Simulation summary

* Ca2Cu3Ga2 (C2/m): DFT-r2SCAN principal EFG component Vzz at the Ca site 2.38 ×10²¹ V/m², ηQ(Ca) 0.94, size of the Ca NMR quadrupolar coupling CQ 2.35 MHz, highest Ca NQR frequency 0.455 MHz, principal EFG component Vzz at the Ga site -3.06 ×10²¹ V/m², ηQ(Ga) 0.37
* AgHfZn2 (Cmcm, no. 63): DFT-r2SCAN principal EFG component Vzz at the Zn site 1.84 ×10²¹ V/m², ηQ(Zn) 0.04, size of the Zn NMR quadrupolar coupling CQ 5.42 MHz, highest Zn NQR frequency 1.62 MHz
* Y2ScAuC (P4/mmm): DFT-r2SCAN principal EFG component Vzz at the C site -0.96 ×10²¹ V/m², ηQ(C) 0.00
* La8Ti (I4/mmm, no. 139): DFT-r2SCAN principal EFG component Vzz at the Ti site 0.01 ×10²¹ V/m²
* La8OP3Se4 (R-3m, no. 166): r²SCAN+rVV10 principal EFG component Vzz at the P site -0.47 ×10²¹ V/m², ηQ(P) 0.48, principal EFG component Vzz at the O site 0.32 ×10²¹ V/m², ηQ(O) 0.00, size of the O NMR quadrupolar coupling CQ 0.196 MHz, highest O NQR frequency 0.059 MHz
* GaHfMn4 (F-43m, no. 216): DFT-r2SCAN principal EFG component Vzz at the Hf site -5.76 ×10²¹ V/m², ηQ(Hf) 0.00, size of the Hf NMR quadrupolar coupling CQ 469 MHz, highest Hf NQR frequency 101 MHz, principal EFG component Vzz at the Mn site -4.61 ×10²¹ V/m², ηQ(Mn) 0.60
* AcH6Pd2Rb (C2/c, no. 15): DFT-r2SCAN principal EFG component Vzz at the Rb site 4.27 ×10²¹ V/m², ηQ(Rb) 0.38, size of the Rb NMR quadrupolar coupling CQ 13.8 MHz, highest Rb NQR frequency 7.05 MHz, principal EFG component Vzz at the Ac site 15.2 ×10²¹ V/m², ηQ(Ac) 0.31
* ZnCr2GeO6 (R3): r²SCAN+U principal EFG component Vzz at the Zn site 5.91 ×10²¹ V/m², ηQ(Zn) 0.00, size of the Zn NMR quadrupolar coupling CQ 17.4 MHz, highest Zn NQR frequency 5.23 MHz, principal EFG component Vzz at the Ge site 2.52 ×10²¹ V/m², ηQ(Ge) 0.00
* DyNiB4 (I4/mmm): DFT-r2SCAN principal EFG component Vzz at the Ni site -3.46 ×10²¹ V/m², ηQ(Ni) 0.78, size of the Ni NMR quadrupolar coupling CQ 13.5 MHz, highest Ni NQR frequency 7.43 MHz
* AsLa4Sb2Se (P2/m, no. 10): r²SCAN+rVV10 principal EFG component Vzz at the As site -1.08 ×10²¹ V/m², ηQ(As) 0.92, size of the As NMR quadrupolar coupling CQ 8.11 MHz, highest As NQR frequency 4.59 MHz, principal EFG component Vzz at the Se site -1.66 ×10²¹ V/m², ηQ(Se) 0.83
* TiVGaN (P-3m1): DFT-r2SCAN principal EFG component Vzz at the Ti site 1.23 ×10²¹ V/m², ηQ(Ti) 0.00, size of the Ti NMR quadrupolar coupling CQ 7.33 MHz, highest Ti NQR frequency 1.57 MHz, principal EFG component Vzz at the V site -0.87 ×10²¹ V/m², ηQ(V) 0.00
* Ta2V11 (R-3m): DFT-r2SCAN principal EFG component Vzz at the Ta site 3.97 ×10²¹ V/m², ηQ(Ta) 0.00, size of the Ta NMR quadrupolar coupling CQ 304 MHz, highest Ta NQR frequency 65.2 MHz
* Co2Ga2Ni (Cmcm, no. 63): DFT-r2SCAN principal EFG component Vzz at the Ni site 2.04 ×10²¹ V/m², ηQ(Ni) 0.48, size of the Ni NMR quadrupolar coupling CQ 7.97 MHz, highest Ni NQR frequency 4.14 MHz
* Ag3CdCl8 (C2/m, no. 12): r²SCAN+rVV10 principal EFG component Vzz at the Cd site 8.46 ×10²¹ V/m², ηQ(Cd) 0.39
* RhNb3(PO4)6 (R3): DFT-r2SCAN principal EFG component Vzz at the Rh site -0.133 ×10²¹ V/m², ηQ(Rh) 0.00
* AlHf2NZr (Cmcm, no. 63): DFT-r2SCAN principal EFG component Vzz at the Hf site 14.3 ×10²¹ V/m², ηQ(Hf) 0.30, size of the Hf NMR quadrupolar coupling CQ 1162 MHz, highest Hf NQR frequency 247 MHz, principal EFG component Vzz at the Zr site 13.0 ×10²¹ V/m², ηQ(Zr) 0.29
* Pd3S2Sb2 (I2_13, no. 199): DFT-r2SCAN principal EFG component Vzz at the Sb site 14.0 ×10²¹ V/m², ηQ(Sb) 0.00, size of the Sb NMR quadrupolar coupling CQ 183 MHz, highest Sb NQR frequency 55.0 MHz, principal EFG component Vzz at the S site -0.13 ×10²¹ V/m², ηQ(S) 0.00
* Mg14MnNiO16 (P4/mmm, no. 123): r²SCAN+U principal EFG component Vzz at the Ni site 0.64 ×10²¹ V/m², ηQ(Ni) 0.00, size of the Ni NMR quadrupolar coupling CQ 2.51 MHz, highest Ni NQR frequency 1.26 MHz, principal EFG component Vzz at the Mn site -1.99 ×10²¹ V/m², ηQ(Mn) 0.00
* CuGeSe3 (C2/m, no. 12): r²SCAN+rVV10 principal EFG component Vzz at the Cu site -2.76 ×10²¹ V/m², ηQ(Cu) 0.11, size of the Cu NMR quadrupolar coupling CQ 14.7 MHz, highest Cu NQR frequency 7.36 MHz, principal EFG component Vzz at the Ge site -1.62 ×10²¹ V/m², ηQ(Ge) 0.16
* AgAu4In (Cmmm, no. 65): DFT-r2SCAN principal EFG component Vzz at the Ag site -2.52 ×10²¹ V/m², ηQ(Ag) 0.24, principal EFG component Vzz at the In site -1.45 ×10²¹ V/m², ηQ(In) 0.42, size of the In NMR quadrupolar coupling CQ 27.0 MHz, highest In NQR frequency 4.43 MHz
* Rb2NaZn2H5C4O14 (P2_1/c, no. 14): r²SCAN+rVV10 principal EFG component Vzz at the Rb site -4.05 ×10²¹ V/m², ηQ(Rb) 0.87, size of the Rb NMR quadrupolar coupling CQ 13.1 MHz, highest Rb NQR frequency 7.30 MHz, principal EFG component Vzz at the Na site 1.82 ×10²¹ V/m², ηQ(Na) 0.41
* Hf2Zr3In (Pmc21): DFT-r2SCAN principal EFG component Vzz at the In site 10.5 ×10²¹ V/m², ηQ(In) 0.52, size of the In NMR quadrupolar coupling CQ 196 MHz, highest In NQR frequency 32.0 MHz
* β-Ni2O7P2: r²SCAN+U principal EFG component Vzz at the Ni site 4.26 ×10²¹ V/m², ηQ(Ni) 0.15, size of the Ni NMR quadrupolar coupling CQ 16.7 MHz, highest Ni NQR frequency 8.37 MHz, principal EFG component Vzz at the P site 6.55 ×10²¹ V/m², ηQ(P) 0.01
* BBi3Ti5 (P6_3/mcm, no. 193): DFT-r2SCAN principal EFG component Vzz at the B site 0.46 ×10²¹ V/m², ηQ(B) 0.00, size of the B NMR quadrupolar coupling CQ 0.454 MHz, highest B NQR frequency 0.227 MHz, principal EFG component Vzz at the Bi site -36.8 ×10²¹ V/m², ηQ(Bi) 0.51
* InS3Sb (Pnma, no. 62): r²SCAN+rVV10 principal EFG component Vzz at the In site 3.35 ×10²¹ V/m², ηQ(In) 0.70, size of the In NMR quadrupolar coupling CQ 62.5 MHz, highest In NQR frequency 10.0 MHz, principal EFG component Vzz at the Sb site -20.7 ×10²¹ V/m², ηQ(Sb) 0.19
* As2BaIr (Cmcm, no. 63): DFT-r2SCAN principal EFG component Vzz at the Ba site 1.54 ×10²¹ V/m², ηQ(Ba) 0.55, size of the Ba NMR quadrupolar coupling CQ 8.77 MHz, highest Ba NQR frequency 4.60 MHz
* Ca6CoN5 (P63/mcm): DFT-r2SCAN principal EFG component Vzz at the Ca site 3.61 ×10²¹ V/m², ηQ(Ca) 0.21, size of the Ca NMR quadrupolar coupling CQ 3.56 MHz, highest Ca NQR frequency 0.759 MHz, principal EFG component Vzz at the Co site 13.4 ×10²¹ V/m², ηQ(Co) 0.01
* CHfInTi (P-6m2, no. 187): DFT-r2SCAN principal EFG component Vzz at the Hf site 14.2 ×10²¹ V/m², ηQ(Hf) 0.00, size of the Hf NMR quadrupolar coupling CQ 1155 MHz, highest Hf NQR frequency 247 MHz, principal EFG component Vzz at the Ti site 2.11 ×10²¹ V/m², ηQ(Ti) 0.00
* AcAsAuH (P3m1, no. 156): DFT-r2SCAN principal EFG component Vzz at the Ac site 10.0 ×10²¹ V/m², ηQ(Ac) 0.00, principal EFG component Vzz at the As site -11.3 ×10²¹ V/m², ηQ(As) 0.00, size of the As NMR quadrupolar coupling CQ 84.9 MHz, highest As NQR frequency 42.5 MHz
* BaCdP (C2/m, no. 12): r²SCAN+rVV10 principal EFG component Vzz at the P site 2.27 ×10²¹ V/m², ηQ(P) 0.74
* Ag2GdO4Y (P-3m1, no. 164): DFT-r2SCAN principal EFG component Vzz at the Ag site -20.8 ×10²¹ V/m², ηQ(Ag) 0.00, principal EFG component Vzz at the Gd site 22.6 ×10²¹ V/m², ηQ(Gd) 0.00, size of the Gd NMR quadrupolar coupling CQ 694 MHz, highest Gd NQR frequency 347 MHz
* La5Pt2Sb (I4/mcm, no. 140): DFT-r2SCAN principal EFG component Vzz at the Sb site -1.80 ×10²¹ V/m², ηQ(Sb) 0.00, size of the Sb NMR quadrupolar coupling CQ 23.6 MHz, highest Sb NQR frequency 7.09 MHz